{"formula": "RuCuBr6", "sg": "C2/m", "case": "2D slab, thickness 1 layer", "xc": "mBEEF", "maximum site-projected spin moment [Bohr magnetons]": 1.375}
{"formula": "RhTiBaP2", "sg": "I-4m2", "case": "(100) facet, d_slab = 7.9 Å", "xc": "DFT-r2SCAN", "workfunction [eV]": 3.55}
{"formula": "ordered Tl2S0.5Se0.5", "sg": "C2/m", "case": "(010) facet, d_slab = 4.4 Å", "xc": "DFT-PBEsol", "ionisation energy [eV]": 4.38}
{"formula": "CaTiO3", "sg": "R-3", "case": "(10-11) surface, 17.4 Å film", "xc": "DFT-PBEsol", "electron affinity (EA) [eV]": 1.43}
{"formula": "Al2CuNi3", "sg": "P4/mmm", "xc": "DFT-PBEsol", "atomic volume [Å³ per atom]": 11.4}
{"formula": "Zn2CuTi3", "sg": "P4/mmm", "case": "(110) facet, d_slab = 3.9 Å", "xc": "DFT-PBEsol", "density of states within about 0.2 eV of the Fermi energy [states/eV per atom]": 1.980}
{"formula": "Cr6AlP", "sg": "Pm-3", "xc": "GAM", "density of states within about 0.4 eV of the Fermi energy [states/eV per atom]": 0.696}
{"formula": "GaPt2La", "sg": "P63/mmc", "xc": "PET-OMAD-S (machine-learned potential)", "shear modulus (VRH average) [GPa]": 26.02, "E_Hill [GPa]": 71.96, "elastic constant C11 [GPa]": 161.2, "elastic constant C12 [GPa]": 101.8, "elastic constant C13 [GPa]": 72.93, "elastic constant C33 [GPa]": 124.5}